MnFeNi (P3m1)
functional: MEAM (force field)
remark: without LO-TO splitting
highest Γ-point phonon frequency: 232 cm-1

B4AlAs5 (Imm2)
functional: DFT (PBE)
remark: doubtful
directionally averaged hole effective mass (harmonic mean): 0.275 m₀

TiHf2NbC4 (P-1), Cl substituting for C (next to 3 Hf, 1 Nb and 2 Ti), 1 in 16
functional: r2SCAN meta-GGA
electronic DOS in a window of about ±0.4 eV centered on the Fermi energy: 0.251 states/eV per atom

TiSnSe4, antimony incorporated on the tin sublattice (Sb_Sn) in a sheet, 25% Sb doping
functional: r2SCAN meta-GGA
WF: 5.78 eV

α-germanium(II) telluride (R3m), (11-20)-oriented surface, 4.2-Å-thick slab
functional: HSE06@PBE
E_vac − E_VBM: 4.89 eV

In3P2Sb (I-4m2), (100)-oriented surface, 4.3-Å-thick slab
functional: DFT (PBEsol)
specific surface energy: 0.48 J/m^2

PdCd3 (Pm-3m), neutral cadmium interstitial (Cd_i), Pd-rich limit, 32-atom supercell
functional: r2SCAN meta-GGA
ΔEf: 2.83 eV

Rh3Ir (Pmm2)
functional: PET-OMat-S (machine-learned potential)
ΔHf: 0.03 eV per atom